Formula  System  Functional  Remark  In 1s binding energy shift in the initial-state approximation, relative to the In mean in the pristine film [eV]  ΔE_B(In 1s, initial state) with respect to the same site in the defect-free cell [eV]
glassy InGaZnO4  In atom (neighbours O at 2.10, 2.11, 2.12, 2.14, 2.15 and 2.51 Å; nearest metal Zn at 3.09 Å; 3.1 Å from the defect) at interstitial H (charge +1; as a hydroxyl; nearest metals In at 2.5 Å, In at 2.7 Å, Ga at 2.7 Å, Ga at 2.9 Å and In at 3.1 Å)  r2SCAN meta-GGA  not checked against measurements; a learned potential made the glass; without the cell's charged background, about 0.2 eV higher per unit of positive charge; with the core hole its sign may differ  -0.07  0.35